According to HSE06 ΔSCF on r2SCAN+rVV10 geometries, a Cl atom (in ClMoO2; bonded to Mo, and to Al of the surface) of reacted MoO2Cl2 (split into ClMoO2 (on Al and N) and Cl (on Al)) on clean (101̄0) surface of AlN (surface concentration Γ = 1.08 nm⁻²) (remark: its lab check passed, but had no case like this; other products may be lower) has a Cl 2p3/2 core-electron binding energy (CEBE) from the adsorbate-free substrate's vacuum level on a scale anchored to one measured line of 203.59 eV.
According to LAK on r2SCAN geometries, a Zn atom (neighbours O at 1.87, 1.96 and 1.98 Å; nearest metal Ga at 3.02 Å; 1.94 Å from the defect) with the most spin in its sphere at an O vacancy (charge +1; the missing O was bonded to 1 In, 2 Ga and 1 Zn; nearest metals Ga at 1.7 Å, Zn at 1.9 Å, In at 2.5 Å, Ga at 2.7 Å and Ga at 3.0 Å) in amorphous 1:3:6 indium-gallium-zinc oxide (remark: not checked against measurements; a learned potential made the glass; it may ionize in a larger cell; the isotropic part lacks core polarization; this form is never the stable one in HSE06) has an isotropic HFCC of ⁶⁷Zn of 237 MHz, a principal ⁶⁷Zn hyperfine coupling constant of smallest magnitude of 228 MHz, a principal ⁶⁷Zn HFCC (middle in magnitude) of 229 MHz and a ⁶⁷Zn hyperfine principal value (largest in magnitude) of 254 MHz.
At the transition-state theory on r2SCAN+rVV10 level, tricarbonyl(trimethylenemethane)ruthenium adsorbed on a full inhibitor layer of 1-octanethiol (bound by OctSH → C8H17S* + ½ H2; 6.1 per nm²), less one molecule per cell, on clean (111) facet of Cu (supercell area of 1.48 nm²) (remark: not checked against measurements; with estimated vibrations) shows an activation energy of non-dissociative desorption at 250 °C (Arrhenius) of 0.47 eV, a log10 of the pre-exponential for desorption of the adsorbed molecule without reaction, in s⁻¹, at 250 °C of 17.6, a log10 of the molecular desorption rate constant in s⁻¹ at 150 °C of 11.9 and a log10 of the molecular desorption rate constant in s⁻¹ at 250 °C of 13.0.
According to r2SCAN, an O atom (bonded to 4 In; 3.07 Å from the defect) at interstitial H (charge -1; as H on metal; nearest metals In at 1.9 Å, In at 2.0 Å, In at 2.2 Å, In at 3.2 Å and Zn at 3.3 Å) in In-Zn-O in the amorphous phase (In:Zn at. ratio 5:1) (remark: not checked against measurements; a learned potential made the glass; usually not the lowest form at this charge; without the cell's charged background, about 0.2 eV higher per unit of positive charge; with the core hole its sign may differ) has an O 1s binding energy shift without final-state effects, relative to the O average in the defect-free film of 0.53 eV and an O 1s binding energy shift in the initial-state approximation, relative to the same atom without the defect of 0.11 eV.
At the r2SCAN+rVV10 level, an F atom (in F2Hf; bonded to Hf; one of 2 alike) of reacted HfF4 (split into F2Hf (on O) and 2 × F (on Si)) on dehydrated a-SiO₂ (strained, exposed Si sites, 1.4 free OH nm⁻²) (surface concentration Γ = 0.69 nm⁻²) (remark: one small patch, and a learned potential made the glass; the surface is metastable, as it has a lower form; other products may be lower) shows a F-Hf bond distance of 1.90 Å and a perpendicular height above the outermost heavy atom of the adsorbate-free substrate of 1.8 Å.
According to ωB97M(2)//PBE0-D3(BJ), the gas-phase reaction BiMe2(SiMe3) → BiMe2 + SiMe3 (remark: not checked against measurements) has a bond strength as the dissociation enthalpy at T = 298 K of 231.7 kJ mol⁻¹.
According to B3LYP-D4/C-PCM, the second intermediate in the aqueous cleavage of the Si-O bond of SiH(OSiH3)2-OSiH3 (a cluster model of hydrogen silsesquioxane) by water (3 further explicit waters, in pure water, associative path; at this point: adduct) has an interatomic distance r(Si-O) for the bond to the departing group of 1.818 Å.
According to PBEsol on HSE06 geometries, the Si-B pair (Siᵢ–B_{Si}) in Si (charge 0, spin 1/2, about Cs symmetry, nucleus: Si with 1 B at 2.02 Å and 3 Si at 2.35 to 2.38 Å, 2.02 Å from the atom with the most spin) (remark: this charge is never the stable one; the isotropic part lacks core polarization) has a ²⁹Si Fermi contact term of -22.8 MHz and a b(²⁹Si) (A∥ = a + 2b) of -0.44 MHz.
According to one-shot HSE06 on r2SCAN+rVV10 orbitals and geometries, a free-standing (111) film of 5 cation layers cut from non-polar orthorhombic (Pbcn) HfO2 (indexed on a 4.9 × 5.7 × 5.2 Å cell, at -1.5% biaxial strain, bare) (remark: not checked against measurements) has an excess energy of the equally strained parent bulk over the zero-strain bulk monoclinic polymorph (P21/c) of 87.6 meV per cation.
At the HISS level, amorphous indium gallium zinc oxide (In:Ga:Zn = 2:1:1 in atomic ratio) with interstitial oxygen (incorporated as peroxide when the defect charge is 0, one O forming bonds of 2.12 and 2.22 Å to In, the other of 2.01 Å to Zn and 2.16 Å to In) (remark: a learned potential made the glass; not checked against measurements, and a related check on crystals missed; a single hole may be bound too weakly; one site in one model) shows a (0/1-) charge transition level below the CBM of 0.12 eV, a (1-/2-) charge transition level below the CBM of 1.59 eV, a (0/1-) charge transition level above the VBM of 3.04 eV and a (1-/2-) charge transition level above the VBM of 1.57 eV.
According to r2SCAN+rVV10, NO adsorption on fluorinated rutile-phase TiO₂(110) (5.2 F_t and 5.2 F_br per nm²) (molecularly adsorbed at 0.87 per nm²) (remark: the gap nearly closes, so it's sensitive to the cell and method; the surface is metastable, as it has a lower form) has a closest-contact distance between adsorbate N and surface F atoms not bonded to each other of 2.53 Å and a maximum change in N–O bond length upon adsorption of -0.031 Å.
According to RPBE//rev-vdW-DF2, the reaction Ni(PF3)4* → Ni(PF3)3* + PF3* on Ni/Si-terminated NiSi(111) precovered with 13.0 Si per nm² (1.54 nm² cell) (remark: the surface itself rearranges; the search may have missed a lower arrangement of the layer) has a reverse barrier referenced to the products adsorbed separately of 0.85 eV and a transition-state level on the energy profile, with the gas-phase reactant as zero of 1.37 eV.
According to ωB97M-V//ωB97X-D3(BJ), the gas-phase dissociation AlCl3(py) → AlCl3 + pyridine (py: pyridine) (remark: not checked against measurements) has a bond strength (BDE, 0 K) of 1.74 eV.
According to ωB97M-V//r2SCAN+rVV10, the reaction Hf-N-H* + AlCl3 → Hf-N-AlCl2* + HCl (next cycle's ligand exchange; following N-H* + HfCl4 → N-HfCl3* + HCl and then N-HfCl3* + NH3 → N-HfCl2(NH2)* + HCl and then N-HfCl2(NH2)* + NH3 → N-HfCl(NH2)2* + HCl and then N-HfCl(NH2)2* + NH3 → N-Hf(NH2)3* + HCl; the grafted Hf is bonded to one N and two NH2 of the surface) on beta-Si₃N₄ (0001) surface, 6.0 NH₂/nm² + 6.0 NH/nm² (surface supercell of 1.50 nm²) (remark: not checked against measurements) has a precursor-state adsorption energy before reaction (negative = bound) of -3.28 eV, an energy of the separated products relative to the separated reactants of -1.56 eV, a pre-desorption reaction energy, from separated reactants to adsorbed products of -2.00 eV and a product desorption energy of 0.44 eV.
According to PBEsol, wurtzite AlN with Ca on 16.7% of the cation sites and Hf on 16.7% of the cation sites ((0001) film at +1% biaxial strain, one quasi-random Al32Ca8Hf8N48 cell) (remark: the same calculation in HSE06 missed its lab check) has a computed band gap (counting any defect levels) of 1.76 eV.
At the ωB97M(2)//PBE0-D3(BJ) level, the gas-phase reaction GeCl4 + HF → GeFCl3 + HCl (remark: not checked against measurements; the barrier from the reactants' complex may be much higher) shows an enthalpy of activation at 298 K (one step, relative to separated reactants) of 119.8 kJ mol⁻¹.
At the B2GP-PLYP-D3(BJ)//ωB97X-D3(BJ) level, the gas-phase dissociative ionization e⁻ + AsEt3 → AsEt2 + C2H5⁺ + 2 e⁻ (remark: not checked against measurements) shows a thermochemical threshold Eth(0 K) of 10.68 eV.
At the B2GP-PLYP-D3(BJ)//ωB97X-D3(BJ) level, the gas-phase ion-pair formation e⁻ + AlMe2I → AlMe2⁺ + I⁻ + e⁻ (remark: not checked against measurements) shows a thermochemical threshold Eth(0 K) of 6.95 eV.
According to PBEsol, the Σ51 (117)[1-10] symmetric tilt grain boundary in diamond-cubic Ge (remark: not checked against measurements; may not be converged; may depend on the cell's size) has a separation energy of 1.62 J m⁻².
According to ωB97M-V/SMD//B3LYP-D4, the intermediate in the aqueous oxidation of the Si-Ge bond of Si(OSiH3)(GeH3)2-GeH3 (a cluster model of SiGe under its native oxide) by HO2⁻ (3 further explicit waters, etchant at 1 mol/L, multistep oxidation; at this point: adduct) has a Wiberg bond index of the Si–Ge bond to the leaving group of 0.91, an IAO charge on the central Si atom of 0.69 e and an IAO-derived partial atomic charge on the Ge being displaced of 0.19 e.
At the r2SCAN+rVV10 level, pseudomorphic Os on Au(100) shows a coherency strain relative to bcc (100) with the same volume per atom (tensile positive) of -4.3 %.
According to G0W0@r2SCAN + r2SCAN relaxation energies, an interstitial Ti atom (Tiᵢ) in rhombohedral AlLaO₃ (remark: a lower state may be missing; the guest may have taken a host atom's site; less sure for a partly filled d or f shell; r2SCAN misplaces the host's 4f levels; the host's gap may be too narrow; not converged with the cell's size; not checked against measurements) has a (4+/2+) charge transition level above the VBM of 3.24 eV.
According to rev-vdW-DF2, Me-amd* + H₂O* → HMe-amd* + OH* on the Ru(101̄1) surface (HMe-amd: N,N'-dimethylacetamidine, Me-amd: N,N'-dimethylacetamidinate) (remark: this method missed its lab check) has an ETS − EIS, with the reactants adsorbed separately as the initial state of 0.48 eV.
At the ωB97M-V//ωB97X-D3(BJ) level, the gas-phase dissociation Co(CO)(NO)(CNMe)⁺ → Co(NO)(CNMe) + CO⁺ (CNMe: methyl isocyanide) (remark: not checked against measurements; spin-contaminated) shows a ΔE of dissociation at 0 K of 9.04 eV.
At the LDA level, polar orthorhombic (Pca21) HfO2 with C on 6.25% of the cation sites (stress-free, one quasi-random Hf30C2O64 cell) shows an average low-frequency dielectric constant at constant strain of 19.9, a static relative permittivity εr along the long axis a at constant strain of 18.2, an εb at fixed strain (static) of 20.5 and a static k value along the polar c axis at fixed strain of 21.0.
According to LDA, wurtzite GaN containing 33.3 at.% lanthanum relative to total cations ((0001) growth plane, +1% biaxial strain, disorder represented by a single quasi-random Ga₃₂La₁₆N₄₈ supercell) (remark: the same calculation in HSE06 missed its lab check) has a computed band gap (counting any defect levels) of 1.18 eV.
At the r2SCAN level, a free-standing 1.18 nm thick (111) film of Al₃Sc in No. 221 (5 atomic layers thick, top surface covered by an ordered fluorine overlayer at 3.5 atoms nm⁻²) shows a Fermi-level DOS normalized per conductor atom of 0.419 states/(eV atom).
According to PBEsol, rutile-phase TiO₂ containing 1 Sc and 1 V in place of Ti atoms per 8 formula units (lowest in energy of the arrangements tried, relaxed to σij = 0, P1 space group, indexed on the ideal rutile cell with a ≤ b) (remark: not checked against measurements; the cell is polar, so this may be a frozen ferroelectric's response; undoped rutile TiO2 comes out much too soft; includes local shifts around the defects) has an ionic dipole moment per unit volume from formal charges of 15.4 μC/cm².
At the ωB97M-V//ωB97X-D3(BJ) level, the gas-phase dissociative ionization e⁻ + Al(NMe2)3 → Al(NMe2)2⁺ + NMe2 + 2 e⁻ (remark: not checked against measurements) shows a thermochemical threshold Eth(0 K) of 10.22 eV.
At the r2SCAN level, an O atom (bonded to 1 In, 2 Ga and 1 Zn; 2.81 Å from the defect) at interstitial H (charge -1; as a hydroxyl; nearest metals Ga at 2.4 Å, Ga at 2.5 Å, In at 2.6 Å, Ga at 2.7 Å and In at 2.9 Å) in amorphous In-Ga-Zn oxide (In:Ga:Zn = 1:4:1) (remark: not checked against measurements; a learned potential made the glass; metals trap two of the electrons, and in HSE06 such forms are almost never as stable as charge +1; includes a lasting rearrangement of the glass; without the cell's charged background, about 0.2 eV higher per unit of positive charge; with the core hole its sign may differ) shows an O 1s binding energy shift without final-state effects, relative to the O average in the defect-free film of 0.74 eV and an O 1s binding energy shift in the initial-state approximation, relative to the same atom without the defect of 0.21 eV.
According to r2SCAN + Landauer transport, the asymmetric 27.8° grain boundary (2 -8 7)/(-10 4 1) (Σ13) in fcc Ir (remark: this method missed its lab check) has a Sharvin-corrected specific resistance of 0.549 fΩ m², a mean electron reflection probability for incidence from the (2 8̄ 7) grain of 52.1 %, a mean electron reflection probability for incidence from the (1̄0 4 1) grain of 53.1 % and an area-normalized Landauer conductance of 0.9573 ×10¹⁵ S/m².
At the LAK on r2SCAN geometries level, an In atom (with a share of the trapped electrons; neighbours O at 2.16, 2.16, 2.22 and 2.24 Å; nearest metal Ga at 2.92 Å; 2.13 Å from the defect) at an O vacancy (charge 0; the missing O was bonded to 1 In and 2 Ga; nearest metals Ga at 2.0 Å, In at 2.1 Å, Ga at 2.3 Å, In at 2.4 Å and In at 3.2 Å) in In-Ga-O in the amorphous phase (In:Ga at. ratio 2:1) (remark: such values missed their lab check, which had only other elements; a learned potential made the glass) shows an indium-115 quadrupolar coupling C_Q of -75 MHz and an asymmetry parameter η of the electric field gradient tensor of 0.74.